DFT results

| Crystal | Case | Method | Remark | Result |
|---|---|---|---|---|
| isolated neutral F–F atom pair | collision: head-on, energy: CM frame, electronic state: lowest found | scalar-relativistic ωB97M-V | not checked against measurements | distance of closest approach at 1 eV 1.116 Å; distance of closest approach at 3 eV 1.054 Å; distance of closest approach at 10 eV 0.938 Å; distance of closest approach at 30 eV 0.793 Å; distance of closest approach at 100 eV 0.614 Å; distance of closest approach at 300 eV 0.448 Å |
| an isolated pair of neutral Ti and Re atoms | lowest electronic state found, head-on collision, by centre-of-mass energy | scalar-relativistic ωB97M-V | not checked against measurements | distance of closest approach at 300 eV 0.839 Å; distance of closest approach at 1000 eV 0.625 Å; distance of closest approach at 3000 eV 0.4474 Å |
| two-atom system of uncharged As and Ta in free space | collision: head-on, energy: CM frame, electronic state: lowest found | scalar-relativistic LDA | not checked against measurements | distance of closest approach at 300 eV 0.893 Å; distance of closest approach at 1000 eV 0.666 Å; distance of closest approach at 3000 eV 0.4914 Å |
| two-atom system of uncharged C and Cd in free space | collision: head-on, energy: CM frame, electronic state: lowest found | scalar-relativistic PBE0 | not checked against measurements | distance of closest approach at 1000 eV 0.4174 Å; distance of closest approach at 3000 eV 0.2676 Å |
| an isolated pair of neutral Be and Ne atoms | lowest electronic state found, head-on collision, by centre-of-mass energy | scalar-relativistic r2SCAN | not checked against measurements | distance of closest approach at 1 eV 1.734 Å; distance of closest approach at 3 eV 1.263 Å; distance of closest approach at 10 eV 0.982 Å; distance of closest approach at 30 eV 0.777 Å; distance of closest approach at 100 eV 0.565 Å; distance of closest approach at 300 eV 0.3633 Å |
| two-atom system of uncharged Si and Pb in free space | collision: head-on, energy: CM frame, electronic state: lowest found | scalar-relativistic PBE0 | not checked against measurements; lacks spin-orbit coupling, which matters here | distance of closest approach at 1 eV 1.897 Å; distance of closest approach at 3 eV 1.792 Å; distance of closest approach at 10 eV 1.594 Å; distance of closest approach at 30 eV 1.354 Å; distance of closest approach at 100 eV 1.072 Å |
| two-atom system of uncharged Ne and Y in free space | collision: head-on, energy: CM frame, electronic state: lowest found | scalar-relativistic LDA | not checked against measurements | distance of closest approach at 1 eV 1.963 Å; distance of closest approach at 3 eV 1.718 Å; distance of closest approach at 10 eV 1.454 Å; distance of closest approach at 30 eV 1.195 Å; distance of closest approach at 100 eV 0.902 Å; distance of closest approach at 300 eV 0.680 Å |
| an isolated pair of neutral Si and Co atoms | lowest electronic state found, head-on collision, by centre-of-mass energy | scalar-relativistic MP2 | not checked against measurements; far from CCSD(T), as second order isn't enough | distance of closest approach at 1 eV 1.439 Å; distance of closest approach at 3 eV 1.389 Å; distance of closest approach at 10 eV 1.266 Å; distance of closest approach at 30 eV 1.089 Å |